Computed values

We ran r²SCAN on SrEu(CN2)I2 (Cm) and found that its b-axis hole effective mass is 47 m0. We ran r²SCAN on Na3Bi2NpS6 (C2/m) and found that its out-of-plane hole effective mass (⊥ ab) is 35 m0. When the lead chromium rhenium oxide PbCrReO6 (P312) is calculated with r2SCAN+U, the hole effective mass in the ab plane is 0.73 m0 and the mh* (∥ c) is 0.57 m0. We ran r²SCAN on the silver cadmium zinc fluoride Ag2CdZnF8 (P-1) and found that its mh* (26° from b*) is 2.4 m0, its hole effective mass at 27° from the a axis is 7.4 m0 and its mh* at 11° from [1−1−1] is 22 m0. When the rubidium potassium lead chloride RbKPb2Cl6 (Amm2) is calculated with r2SCAN+rVV10, the mh* along a is 0.33 m0, the mh* (∥ c) is 0.45 m0 and the b-axis hole effective mass is 0.46 m0. We ran r2SCAN+rVV10 on Ba2ZrSeS3 (Immm) and found that its mh* (∥ c) is 0.53 m0, its b-axis hole effective mass is 1.4 m0 and its mh* along a is 2.0 m0. We ran r²SCAN on K2SiO2S (P-1) and found that its hole mass 24° off the c-axis is 3.2 m0, its mh* at 20° from [1−10] is 4.7 m0 and its mh* at 13° from [11−1] is 27 m0. When C8H9NO3 (P-1) is calculated with r2SCAN+rVV10, the mh* at 17° from [10−1] is 3.0 m0, the mh* at 23° from [101] is 10 m0 and the mh* (6° from b*) is 40 m0. We ran r2SCAN+rVV10 on C14H18Br2N2Pd (P-1) and found that its hole effective mass at 5° from the a axis is 3.5 m0 and its mh* at 25° from [101] is 12 m0. When ZrTeO5 (C2/c) is calculated with r²SCAN, the b-axis hole effective mass is 1.6 m0, the mh* (⊥ bc plane) is 1.7 m0 and the mh* (∥ c) is 4.6 m0. We ran r2SCAN+rVV10 on CsGd2Ag3Se5 (Cmcm) and found that its mh* along a is 0.28 m0, its mh* (∥ c) is 1.1 m0 and its b-axis hole effective mass is 2.1 m0. We ran r2SCAN+rVV10 on C9H18N2O4 (P21) and found that its mh* along a is 2.9 m0 and its b-axis hole effective mass is 19 m0. We ran r2SCAN+rVV10 on C6H8BKN4 (Cmc21) and found that its mh* (∥ c) is 13 m0, its mh* along a is 20 m0 and its b-axis hole effective mass is 29 m0. When Na2PtH2F8 (C2/m) is calculated with r²SCAN, the b-axis hole effective mass is 29 m0 and the effective hole mass along a direction tilted 17° from the normal to the a–b plane is 47 m0. We ran r²SCAN on Ca3SeS2 (P-3m1) and found that its hole effective mass in the ab plane is 0.72 m0 and its mh* (∥ c) is 1.4 m0. When the lithium samarium bismuth sulfide Li3SmBi2S6 (C2/m) is calculated with r²SCAN, the hole effective mass at 11° from the a axis is 0.25 m0, the effective hole mass along a direction tilted 11° from the normal to the a–b plane is 0.92 m0 and the b-axis hole effective mass is 1.2 m0. When AgAuC4S4O12F12 (C2/c) is calculated with r2SCAN+rVV10, the b-axis hole effective mass is 3.8 m0 and the mh* (∥ c) is 23 m0. We ran r²SCAN on the sodium gold sulfide Na3AuS2 (R-3c) and found that its hole effective mass in the ab plane is 2.5 m0 and its mh* (∥ c) is 0.91 m0. We ran r²SCAN on K2(N3)I (P4/mbm) and found that its hole effective mass in the ab plane is 0.81 m0 and its mh* (∥ c) is 15 m0. We ran r²SCAN on the scandium indium sulfide ScInS2 (P63/mmc) and found that its hole effective mass in the ab plane is 0.69 m0 and its mh* (∥ c) is 0.15 m0. When the sodium indium zirconium bromide NaInZrBr6 (P-31c) is calculated with r2SCAN+rVV10, the hole effective mass in the ab plane is 0.64 m0 and the mh* (∥ c) is 0.67 m0. We ran r2SCAN+rVV10 on the cesium yttrium neptunium telluride Cs4Y3NpTe8 (R-3m) and found that its hole effective mass in the ab plane is 0.67 m0 and its mh* (∥ c) is 3.7 m0. We ran r2SCAN+rVV10 on C16H12CdN10S2 (P-1) and found that its mh* along a is 5.6 m0 and its effective hole mass along a direction tilted 18° from the normal to the a–b plane is 23 m0. When Hg2Br3F (C2/m) is calculated with r2SCAN+rVV10, the hole effective mass at 12° from the a axis is 1.7 m0, the b-axis hole effective mass is 2.5 m0 and the effective hole mass along a direction tilted 12° from the normal to the a–b plane is 5.9 m0. When AcCrPoO6 (P-31c) is calculated with r²SCAN, the hole effective mass in the ab plane is 4.9 m0 and the mh* (∥ c) is 9.5 m0. We ran r2SCAN+U on NaMoO(P2O7) (P212121) and found that its mh* along a is 2.2 m0. When Bi6O5F8 (P1) is calculated with r²SCAN, the mh* along a is 5.9 m0 and the mh* (14° from b) is 34 m0. We ran r2SCAN+rVV10 on ZnInAsTe (R3m) and found that its hole effective mass in the ab plane is 0.48 m0 and its mh* (∥ c) is 0.47 m0. We ran r²SCAN on CaInF5 (Immm) and found that its mh* (∥ c) is 1.8 m0, its b-axis hole effective mass is 1.9 m0 and its mh* along a is 26 m0. We ran r2SCAN+rVV10 on C12H32Cl2MgN4O6 (P-1) and found that its mh* (19° from b) is 6.9 m0, its mh* at 7° from [10−1] is 20 m0 and its mh* at 10° from [111] is 34 m0. When the sodium osmium oxide Na3OsO4 (P2/c) is calculated with r²SCAN, the mh* (∥ c) is 3.0 m0, the b-axis hole effective mass is 22 m0 and the mh* (⊥ bc plane) is 23 m0. When K4SnTe2Se2 (Pnma) is calculated with r2SCAN+rVV10, the mh* along a is 0.82 m0, the b-axis hole effective mass is 2.4 m0 and the mh* (∥ c) is 3.1 m0.